tetragonal C<sub>4</sub>Hf<sub>2</sub>NbTa (110) surface (space group P4/mmm), 11.4 Å thick film by PBE → γ<sub>surf</sub> 1.53 J/m^2
hcp Hf (space group P63/mmc), (11-20) surface, 4.8 Å film by r2SCAN (remark: doubtful: it includes the strain energy of another functional's geometry) → γ<sub>surf</sub> 2.00 J/m^2